Computed values

Crystal & Case & Method & Remark & Mo 3d5/2 binding energy (referenced to the Fermi level, calibrated to one measured line) [eV] & Mo 3d5/2 BE shift from the substrate signal [eV] \\
\hline
Mo(110), with half a layer of O in threefold hollows (2×1) & surface Mo atom (bonded to O and 10 Mo, and to O of the adsorbate; 1.0 Å below the adsorbate-free surface's top heavy atom) beside intact adsorbed tricarbonyl(1,3-cyclohexadiene)ruthenium, coverage 0.89 per nm² & PBEsol ΔSCF on r2SCAN+rVV10 geometries & its lab check passed, but had no case like this; a bond of the surface opens & 228.23 & 0.33 \\